- ClI (space group P21/c, no. 14): r2SCAN+D3(BJ) mean distance between the I site and its first-shell neighbors 2.594 Å
- AlSI (space group P21/m, no. 11): r2SCAN+D3(BJ) mean distance between the I site and its first-shell neighbors 2.461 Å
- CI3F3Si (space group C2/m, no. 12): HSE06+D3 mean distance between the I site and its first-shell neighbors 2.411 Å
- C18H19I2FeN6O3S2 (space group Cc, no. 9): rVV10 mean distance between the I site and its first-shell neighbors 2.119 Å